{"compound": "gas-phase dissociation PH2(SMe) → PH2 + SMe", "method": "ωB97M-V//ωB97X-D3(BJ)", "remark": "not checked against measurements", "BDE at 0 K [eV]": 2.75}
{"compound": "4H-SiC", "system": "Mn-for-Si substitution, 4H polytype, charge -1, spin 2, on the quasi-cubic site of Si, about Cs symmetry, nucleus: Si with 4 C at 1.85 to 1.90 Å, 3.12 Å from the atom with the most spin, mean of 2 alike", "method": "DD-PBE0 on HSE06 geometries", "remark": "the isotropic part lacks core polarization", "Si-29 contact hyperfine constant [MHz]": -9.37, "axial component b of the ²⁹Si hyperfine tensor (A∥ = a + 2b) [MHz]": -0.69}
{"compound": "wet-etch step in which HF in water breaks the Sn-O bond of the SnO2 cluster model Sn(OH)3-OSn(OH)3", "system": "no further explicit waters, etchant at 1 mol/L, a path on which the metal first binds the new group", "method": "r2SCAN-D4/SMD//B3LYP-D4", "remark": "this method missed its lab check; the change with temperature is unreliable; the metal has fewer neighbors than in many solids, so may react far more easily than its film; the metal may hold too few waters; ωB97M-V's barriers on metals are below measured ones; forms with a further bridge, which can be much lower, were left out", "common logarithm of the transition-state theory (TST) rate per bond per second in 1 molar etchant at 80 °C": 4.4}
{"compound": "the reaction CH3CH2CHC* → CH3CHCHC* + H* on Al-terminated Al3Ti(110)", "method": "harmonic transition-state theory on r2SCAN+rVV10//rev-vdW-DF2", "remark": "the same calculation in rev-vdW-DF2 missed its lab check on barriers", "log10 of the rate constant of the forward reaction in s⁻¹ at 200 °C": 1.1, "log10 of the rate constant of the forward reaction in s⁻¹ at 300 °C": 3.3, "log10 of the rate constant of the forward reaction in s⁻¹ at 400 °C": 4.8, "log10 of the reverse rate constant in s⁻¹ at 300 °C, per site at unit coverages": 5.1}
{"compound": "gaseous Hf(C16H34N2O2)(OiPr)2 (C16H34N2O2 has SMILES CN(CCN(C)CC([O-])C(C)(C)C)CC([O-])C(C)(C)C)", "system": "from the crystal with space group P-1, 2 formula units per primitive cell, hypothetical packing copied from the Ti analogue", "method": "rev-vdW-DF2", "dipole moment [D]": 4.65, "⟨Hf–O⟩ [Å]": 1.994, "⟨Hf–N⟩ [Å]": 2.440}
{"compound": "isolated slab with 5 metal-atom layers built from bulk ferroelectric Pca21 Hf0.5Zr0.5O2 in the (111) orientation", "system": "polarized along c, alternating planes of hafnium and zirconium, 2 oxygen per 45 Å² of each face exchanged one-to-one for NH", "method": "one-shot HSE06 on r2SCAN+rVV10 orbitals and geometries", "remark": "not checked against measurements; sensitive to the arrangement of H; the k-mesh can miss a band edge", "Eea relative to the bulk conduction-band edge (positively polarised face) [eV]": 0.40, "electron affinity E_vac − EC (bulk EC, surface with negative bound polarization charge) [eV]": 1.89}
{"compound": "hexagonal Laves phase TaCr2", "system": "r²SCAN geometry", "method": "PBEsol", "⟨vF⟩ [×10⁵ m/s]": 2.52}
{"compound": "thermal ALD of Ir on Ir(111) from Ir(CH2CHCHCH2)Cp, then O3, then H2", "system": "doses: 10 Pa for 2 s then 100 Pa for 10 s then 100 Pa for 10 s, with 5 s purges", "method": "a mean-field microkinetic model on r2SCAN+rVV10//rev-vdW-DF2 (worse than guessing on published processes)", "remark": "this model missed its lab check; the model has no sink for the precursor's carbon, so any that stays limits growth; self-limited growth", "net Ir atom uptake per ALD cycle at 200 °C [atoms/nm²]": 0.92, "net Ir atom uptake per ALD cycle at 300 °C [atoms/nm²]": 1.9, "net Ir atom uptake per ALD cycle at 400 °C [atoms/nm²]": 2.0}
{"compound": "amorphous Al2O3 with 7.2 OH per nm²", "system": "H2O adsorbed on a full inhibitor layer of butylphosphonic acid (bound by BuPO3H2 + OH* → PC4H10O3* + H2O; 5.4 per nm²), 1.11 nm² cell, gas at 10 Pa", "method": "transition-state theory on HSE06-D3(BJ)//r2SCAN+rVV10", "remark": "r2SCAN+rVV10 missed its lab check on layers' densities and losses; one patch of a glass that a learned potential made; the reference surface relaxed to a lower form; the slab has a lower form", "log10(equilibrium coverage) of the molecularly adsorbed species at 250 °C, as a fraction of sites and with reactions neglected": -8.3}
{"compound": "Hf2Si", "space_group": "No. 140", "system": "single Hf self-diffusion hop by the vacancy mechanism, migration path of 3.3 Å, initial-to-final site vector (-0.31, 0, -0.5) in crystal coordinates", "method": "r²SCAN", "remark": "not checked against measurements", "activation barrier for the jump [eV]": 3.25}
{"compound": "an isolated pair of neutral Fe and Ag atoms", "system": "lowest electronic state found", "method": "scalar-relativistic r2SCAN", "energy of the highest occupied orbital at an internuclear distance of 1.3 Å [eV]": -4.05, "energy of the highest occupied orbital at an internuclear distance of 1.4 Å [eV]": -3.40, "energy of the highest occupied orbital at an internuclear distance of 1.5 Å [eV]": -3.85, "energy of the highest occupied orbital at an internuclear distance of 1.6 Å [eV]": -3.95, "energy of the highest occupied orbital at an internuclear distance of 1.8 Å [eV]": -4.08, "energy of the highest occupied orbital at an internuclear distance of 2 Å [eV]": -3.43}
{"compound": "single gas-phase pair of neutral Fe and Xe atoms", "system": "lowest electronic state found, head-on collision, vs. center-of-mass energy", "method": "scalar-relativistic PBE0", "remark": "not checked against measurements", "minimum interatomic separation R_min in a collision at 1 eV [Å]": 2.373, "minimum interatomic separation R_min in a collision at 3 eV [Å]": 2.033, "minimum interatomic separation R_min in a collision at 10 eV [Å]": 1.698, "minimum interatomic separation R_min in a collision at 30 eV [Å]": 1.411, "minimum interatomic separation R_min in a collision at 100 eV [Å]": 1.112, "minimum interatomic separation R_min in a collision at 300 eV [Å]": 0.869}